compound  space group  case  measured  functional  remark  result
ScGaO3  Cm  -2.4% biaxial strain in the (010) plane  -  DFT (PBE)  doubtful  hole effective mass (harmonic mean over directions) 2.262 m₀
ScInN2  R-3m  -  -  DFT (r2SCAN)  -  hole effective mass (harmonic mean over directions) 0.425 m₀
Al3SbAs2  P3m1  -1.5% biaxial strain parallel to (0001)  -  PBEsol+D3  -  hole effective mass (harmonic mean over directions) 0.240 m₀; elastic strain energy 5.101 meV/atom; average in-plane stress (σxx + σyy)/2 (tensile > 0) -2.218 GPa
PbSe  -  sheet, -1.2% biaxial strain in its plane  -  DFT (r2SCAN)  -  hole effective mass (harmonic mean over directions) 0.137 m₀; elastic strain energy 3.686 meV/atom; average in-plane stress (tensile positive) -1.021 N/m
KLaSTe  R3m  -  -  LAK  -  hole effective mass (harmonic mean over directions) 0.710 m₀
ZrSSe  -  2D form, ε_biax = -0.8% in plane  -  WC+SOC  -  hole effective mass (harmonic mean over directions) 0.175 m₀
aluminum niobate  P2_1  -  -  DFT (PBEsol)  doubtful  hole effective mass (harmonic mean over directions) 2.480 m₀
Pb2ZrGeO6  Pmm2  -  -  DFT-LDA  -  hole effective mass (harmonic mean over directions) 0.518 m₀
Li3ScF2Cl4  I4/mmm  -  -  DFT (PBE)  -  hole effective mass (harmonic mean over directions) 2.681 m₀
Zn4S3Te  Cm  -  -  revPBE  doubtful  hole effective mass (harmonic mean over directions) 0.338 m₀
Mg4Zn3O7  R-3m  uniaxially strained by +1.5% along [1-100]  -  DFT (PBEsol)  -  hole effective mass (harmonic mean over directions) 1.224 m₀; elastic strain energy 1.567 meV/atom; uniaxial stress (+ tensile, − compressive) 3.705 GPa
LuBiGa2O6  P4/mmm  -  -  DFT (PBEsol)  doubtful  hole effective mass (harmonic mean over directions) 1.106 m₀
Ga4TeSe3  P3m1  -  -  PBE+D3(BJ)  -  hole effective mass (harmonic mean over directions) 0.161 m₀; VRH shear modulus G 18.42 GPa; VRH Young's modulus 45.99 GPa; elastic tensor component C11 86.08 GPa; elastic tensor component C12 22.68 GPa
LaY2AlO6  Pmn2_1  -  -  DFT (r2SCAN)  -  hole effective mass (harmonic mean over directions) 2.199 m₀
Bi2TaSbO8  Cm  -0.75% biaxial strain parallel to (010)  -  DFT (PBE)  doubtful  hole effective mass (harmonic mean over directions) 1.674 m₀
GeHf5N8  Pm  -  -  revPBE  doubtful  hole effective mass (harmonic mean over directions) 1.743 m₀
calcium sulfate  F-43m  +2% strain along the [111] axis, no transverse cell relaxation  -  PBEsol+D3(BJ)  doubtful  hole effective mass (harmonic mean over directions) 3.617 m₀
V2MoO8  -  2D form, +1% uniaxial strain along the shortest lattice vector, other dimensions fixed  -  DFT (PBEsol)  -  hole effective mass (harmonic mean over directions) 6.965 m₀
Sr2ZrHfO6  Amm2  -  -  AM05  doubtful  hole effective mass (harmonic mean over directions) 1.299 m₀
Ti5SiN8  F-43m  -  -  DFT (PBE)  -  hole effective mass (harmonic mean over directions) 0.619 m₀
Na2LaYO4  C2/m  uniaxially strained by -3% along [100]  -  DFT (PBE)  -  hole effective mass (harmonic mean over directions) 1.505 m₀; elastic strain energy 4.038 meV/atom; uniaxial stress (+ tensile, − compressive) -2.728 GPa
yttrium tantalate  P-4m2  -  -  DFT (PBE)  -  hole effective mass (harmonic mean over directions) 1.421 m₀
MgZn5S4Te2  P3m1  +4.5% biaxial strain parallel to (0001)  -  DFT (PBEsol)  -  hole effective mass (harmonic mean over directions) 0.345 m₀; elastic strain energy 29.80 meV/atom; average in-plane stress (σxx + σyy)/2 (tensile > 0) 4.458 GPa
zinc silicon nitride  R3m  -  -  PBE+D3(BJ)  -  hole effective mass (harmonic mean over directions) 0.574 m₀; VRH shear modulus G 91.85 GPa; VRH Young's modulus 235.5 GPa; elastic tensor component C11 327.1 GPa; elastic tensor component C12 115.9 GPa
SnMgO2  -  2D form, ε_biax = -1% in plane  -  DFT (r2SCAN)  doubtful  hole effective mass (harmonic mean over directions) 1.515 m₀
Ti2N2O  Cmc2_1  -  -  DFT (r2SCAN)  doubtful  hole effective mass (harmonic mean over directions) 2.177 m₀
La2Ag2Zr3O10  I4/mmm  -  -  PBE+U  doubtful  hole effective mass (harmonic mean over directions) 2.079 m₀
zinc-blende ZnSe  F-43m  -  hole mass = 0.6 m_e (zincblende, 300 K)  DFT (PBEsol)  -  hole effective mass (harmonic mean over directions) 0.219 m₀
AlAsO4  P3221  -  -  PBE+D3(BJ)  doubtful  hole effective mass (harmonic mean over directions) 3.844 m₀
K2Li8TaNbO10  P1  -0.8% biaxial strain parallel to (010)  -  DFT-LDA  doubtful  hole effective mass (harmonic mean over directions) 1.994 m₀
Pb2STe  Pmm2  +3% biaxial strain parallel to (100)  -  GLLB-SC  -  hole effective mass (harmonic mean over directions) 0.169 m₀
Ba2ZrTiO6  Fm-3m  -1.5% strain along the [110] axis, no transverse cell relaxation  -  AM05  doubtful  hole effective mass (harmonic mean over directions) 1.144 m₀